Within r²SCAN+rVV10, MoCl5 adsorbed on a full inhibitor layer of (dimethylamino)trimethylsilane (bound by SiMe3(NMe2) + H* → SiC3H9* + C2H7N; 2.5 per nm²), less one molecule per cell, on Ru(0001) surface covered by disordered RuO<sub>2</sub> with 3.8 OH/nm² (Ru native-oxide model) (cell footprint 1.57 nm²) (remark: one patch of a glass that a learned potential made) is found to have a shortest chlorine–ruthenium distance, from the molecule to the surface of 2.35 angstrom, a shortest molybdenum–oxygen distance, from the molecule to the surface of 1.74 angstrom, a vertical distance of the precursor's Mo above the undisturbed layer's highest heavy atom of 0.0 angstrom and a total Bader charge of the adsorbed molecule of -0.15 e.